{"formula": "RhNdGe2", "sg": "Cmcm, No. 63", "xc": "r²SCAN", "elastic constant (C44) [GPa]": 42.7, "elastic constant (C55) [GPa]": 26.1, "elastic constant (C66) [GPa]": 47.7}
{"formula": "Zr4GeTe4", "sg": "C2/m", "xc": "r²SCAN+rVV10", "elastic constant (C46) [GPa]": -11.6}
{"formula": "BiAg3F7", "sg": "Cm, No. 8", "xc": "r²SCAN", "elastic constant (C11) [GPa]": 64.2, "elastic constant (C12) [GPa]": 56.8, "elastic constant (C13) [GPa]": 49.9, "elastic constant (C22) [GPa]": 95.6, "elastic constant (C23) [GPa]": 55.5, "elastic constant (C33) [GPa]": 78.3}
{"formula": "Ni6MgSi6", "sg": "P6/mmm, No. 191", "xc": "r²SCAN", "elastic constant (C11) [GPa]": 282, "elastic constant (C12) [GPa]": 125, "elastic constant (C13) [GPa]": 96.1, "elastic constant (C33) [GPa]": 454, "elastic constant (C44) [GPa]": 72.4}